crystal  symmetry  case  theory  remark  result
InGaZnO<sub>4</sub> (amorphous, surface OH: 6.9 nm⁻²)  -  band of the antisymmetric Si-C stretch of CH3 bonded to Si (mixed with the rock of CH3 bonded to Si; 2 modes per cell) at the reacting site after the step O-H* + SiMe3(NMe2) → O-SiMe3* + HNMe2, 1.2 nm² surface cell  rev-vdW-DF2  such values missed their lab check in r2SCAN+rVV10; one small patch, and a learned potential made the glass; the product may have lower forms  intensity-weighted ⟨ν̃_harm⟩ 663 1/cm
the reaction N2H4* → NH2NH* + H* on Rh(111) precovered with 1.9 (EtCp) per nm²  -  1.57 nm² cell  r²SCAN+rVV10//rev-vdW-DF2  not checked against measurements; the slab's lower magnetic state isn't used  surface reaction energy ΔE, each adsorbate in its own cell -0.41 eV
(0001)-oriented SiO<sub>2</sub> in the α-quartz phase with an uncovered, siloxane-bridged surface  -  reaction GaMe3 → GaMe2* + Me* (dissociative adsorption), cell area 1.44 nm²  rev-vdW-DF2//r²SCAN+rVV10  not checked against measurements; another bond may react more easily; may be largely strain  product energy relative to the isolated reactants 2.18 eV
cubic indium sesquioxide  -  substitutional Pd impurity at the In site (Pd<sub>In</sub>), charge 0, spin 1/2, on the In site with 6 O at a mean 2.18 Å, about Ci symmetry, nucleus: In with 6 O at 2.14 to 2.24 Å, 3.35 Å from the atom with the most spin, mean of 2 alike, the lower in axial coupling's size of 2 such  r²SCAN on HSE06 geometries  rough, as it's sensitive to the k-mesh; the isotropic part lacks core polarization  Fermi contact hyperfine parameter a of ¹¹⁵In -38.4 MHz; b(¹¹⁵In) (A∥ = a + 2b) 0.91 MHz
monoclinic ZrO2  P21/c  Ba on Zr's site, charge -1, spin 1/2, about C1 symmetry, nucleus: O with 2 Zr at 2.01 to 2.08 Å, 1 O at 2.05 Å and 1 Ba at 2.46 Å, 2.05 Å from the atom with the most spin  r²SCAN on HSE06 geometries  this charge is never the stable one  electric quadrupole interaction constant eQV_zz/h of O-17 -6.32 MHz; Voronoi atomic spin population ρ 0.431 electrons
hexagonal lanthanum(III) oxide  P-3m1  interstitial S (S<sub>i</sub>) diffusion, path: the lowest for long-range travel within one plane, charge +2  PBEsol  not checked against measurements  activation barrier for hopping 1.25 eV
substitutionally V-doped HfS<sub>2</sub> (P-3m1, 11.1% of Hf sites, 1.7×10²¹ cm⁻³)  -  periodically doped bulk layered solid, neutral dopants, cell held at the pristine r2SCAN+rVV10 size and shape, no spin-orbit interaction  TASK on r²SCAN+rVV10 geometries  not checked against measurements  shift upon doping of the lowest component of the split minority-spin CBM -0.166 eV; weight of the conduction band minimum (CBM) state in its lowest split level, minority spin 59 %; change in energy with doping of the next-to-lowest level split from the bottom of the conduction band, for minority spin 0.200 eV; minority-spin spectral weight carried by the second-lowest level arising from the splitting of the conduction band minimum (CBM) 28 %; doping-induced shift of the third-lowest level into which the conduction band edge splits, minority spin 0.465 eV; SW of the third-lowest conduction-band-edge sublevel, minority spin 10 %
amorphous In-Zn mixed oxide with a molar In-to-Zn ratio of 1:2  -  O atom (neighbours Zn at 1.89 Å (which has 3 O), Zn at 1.96 Å (4 O), Zn at 2.00 Å (4 O), Zn at 2.05 Å (4 O); 3.11 Å from the defect) at an O vacancy (charge 0; the missing O was bonded to 2 In and 2 Zn; nearest metals In at 1.5 Å, Zn at 1.9 Å, Zn at 2.4 Å, In at 2.5 Å and Zn at 2.9 Å), 1 eV broadening, energies calibrated against the measured ZnO peak  r²SCAN with half a core hole  not checked against measurements; a learned potential made the glass; includes a lasting rearrangement of the glass  O K-edge XANES peak height (absolute cross section, peak 1 of 2) 1.30 Mb; O K-edge absorption cross section at the 2nd of 2 peaks 0.60 Mb
rhombohedral lanthanum aluminum oxide  -  Pd interstitial defect (Pd<sub>i</sub>), dopant-favourable growth limit, μ_Pd − μ_Pd(elemental) = 0 eV  r²SCAN with HSE06 band edges  a lower state may be missing; an unsure finite-size correction; not checked against measurements  E<sub>form</sub> at the VBM (q = +4) 2.33 eV
alpha-gallium(III) nitride  -  B–Ca complex (B<sub>Ga</sub>–Ca<sub>Ga</sub>), lowest-energy structure taken separately for each charge  HSE06  not checked against measurements  lowest principal elastic dipole moment at charge 0 (positive sign: defect expands the lattice) 1.4 eV; second-largest principal component of the elastic dipole tensor for charge state 0 (positive if the defect expands the lattice) 1.8 eV; largest principal value of the elastic dipole tensor in charge state 0 (positive for lattice expansion) 15.7 eV
diethylzinc on bare GaSb(110)  -  coverage 0.63 per nm², reacted: split into ZnC2H5 (on Sb) and C2H5 (on Ga), 1 Zn-C bond opened  r²SCAN+rVV10  this method missed its lab check; other products may be lower  E<sub>ads</sub> for reactive adsorption from the gas phase (negative if exothermic) -1.41 eV
h-boron nitride  P6<sub>3</sub>/mmc  substitutional C impurity at the N site (C<sub>N</sub>), spin magnetic moments of 1 and 0 μB in charge states 0 and -1, respectively  r2SCAN  from an extrapolated curve; such barriers missed their lab check, and real ones can be far lower  classical barrier to hole trapping by the defect in charge state -1, from configuration-coordinate curves 1.84 eV
cubic diamond (carbon)  -  Be–O complex (Be<sub>C</sub>–O<sub>C</sub>), lowest-energy structure taken separately for each charge  r2SCAN  -  lowest principal elastic dipole moment at charge 0 (positive sign: defect expands the lattice) 7.1 eV; second-largest principal component of the elastic dipole tensor for charge state 0 (positive if the defect expands the lattice) 14.6 eV; largest principal value of the elastic dipole tensor in charge state 0 (positive for lattice expansion) 14.6 eV
Rh2Si  Pnma  Co2Si-type structure, axes b < a < c, in tension along [100], other stresses relaxed  r2SCAN  -  min. phonon freq. (17.5% tensile strain, small-supercell q-points, excl. Γ acoustic modes, imaginary if < 0) 1.72 THz
clean Ir(111)  -  band of the Ir-O stretch of O bonded to C and Ir (one mode per cell) at the reacting site before the step OMe* + H* → MeOH (earlier: MeOH dissociates at a bond to H), 1.0 nm² surface cell  rev-vdW-DF2  not checked against measurements  integrated IR absorption intensity per cell, polarised along the surface normal 12 km/mol
fourth intermediate in the aqueous cleavage of the Si-N bond of Si(NH2)2(OH)-N(SiH3)2 (a cluster model of silicon nitride) by F⁻ with NH4⁺  -  3 further explicit waters, etchant at 1 mol/L, its parts already together, associative path; at this point: adduct  ωB97M-V/SMD//B3LYP-D4  -  Wiberg bond order (WBO) of the silicon–nitrogen bond to the leaving group 0.36; IAO-derived charge of the silicon center 1.79 e; IAO-derived partial atomic charge on the N being displaced -1.09 e; Si-F Wiberg bond order (new bond) 0.48
(01-12) surface of GaF<sub>3</sub> with one extra GaF<sub>3</sub> unit  -  ligand transfer F* + Hacac → acac* + HF, which hands acac to the added Ga atom (originally bonded to 6 F), 2.01 nm² supercell  ωB97M-V//r²SCAN+rVV10  not checked against measurements; the product has a lower form  energy of reaction between the separated reactants and the separated products -0.67 eV; desorption energy of the gaseous reaction product 0.30 eV
zinc-blende gallium(III) arsenide  F-43m  Sn–vacancy complex (Sn<sub>Ga</sub>–V<sub>As</sub>), spin magnetic moments of 0 and 1 μB in charge states +2 and +1, respectively  HSE06  one charge is never the lowest (negative U)  charge-state transition level (2+/1+) referenced to the VBM 0.72 eV; charge-state transition level (2+/1+) under the CBM 0.63 eV
beta-trisilicon tetranitride  P6<sub>3</sub>/m  P–O complex (P<sub>Si</sub>–O<sub>i</sub>), M<sub>tot</sub> = 1 μ_B at q = -2, M<sub>tot</sub> = 0 μ_B at q = -3, metastable state at q = -3  HSE06  one charge is never the lowest (negative U); such values missed their lab check  reorganisation energy λ for q = -2, starting at the q = -3 equilibrium geometry 1.58 eV; reorganisation energy λ for q = -3, starting at the q = -2 equilibrium geometry 2.36 eV
the aqueous equilibrium [Sb(OH)6]⁻ + H3PO4 ⇌ [Sb(H2PO4)(OH)5]⁻ + H2O  -  ligand, in any protonation state: phosphate  r²SCAN-D4/SMD//B3LYP-D4 with 12 explicit outer waters  not checked against measurements, and ωB97M-V/SMD's mean absolute error on binding constants is 2.5 log units  log_10 K (25 °C) -0.9
Mg:ZrO<sub>2</sub> in the antipolar Pbca phase, 6.25 cation% Mg, with compensating V_O on 3.12% of O sites  -  ε<sub>xx</sub> = ε<sub>yy</sub> = +2% referred to the polar phase's (111) plane, this phase's own lowest-energy orientation, one SQS realization, Zr<sub>30</sub>Mg<sub>2</sub>O<sub>62</sub>  r²SCAN+rVV10  -  volume per cation 34.55 Å³; average in-plane stress (positive = tensile, negative = compressive) 7.2 GPa
the aqueous cleavage of the Al-O bond of Al(OH)2(H2O)-OSi(OH)3 (a cluster model of a silicate of Al) by Cl⁻  -  3 further explicit waters, etchant at 1 mol/L, a path on which the metal first binds the new group  LC-ωPBE-D3(BJ)/SMD//B3LYP-D4  this method missed its lab check; includes the metal's uptake of water; the metal may hold too few waters; forms with a further bridge, which can be much lower, were left out  Gibbs free energy of the first transition state (Al-Cl bond formation and H transfer) relative to the separated reactants at 25 °C 27.1 kJ mol⁻¹
(100) surface of HfF<sub>4</sub> with one extra HfF<sub>4</sub> unit  -  reaction HfH3* + F* + SiH4(g) → HfH4* + SiH3F(g) at the added Hf atom (originally bonded to 6 F), 1.52 nm² supercell  r²SCAN+rVV10  not checked against measurements  ΔE<sub>uptake</sub> of the ligand 0.39 eV
zircon-type ZrSiO<sub>4</sub>  -  vacancy–H complex (V<sub>O</sub>–H<sub>i</sub>), charge -2, spin 1/2, about C1 symmetry, nucleus: O with 1 Si at 1.62 Å and 2 Zr at 2.10 to 2.29 Å, 2.29 Å from the atom with the most spin  HSE06  -  oxygen-17 hyperfine interaction tensor eigenvalue closest to zero -0.32 MHz; intermediate-magnitude principal value of the ¹⁷O hyperfine tensor -0.70 MHz; ¹⁷O principal hyperfine coupling constant (largest in magnitude) -10.5 MHz; core contribution to the ¹⁷O Fermi contact term 2.12 MHz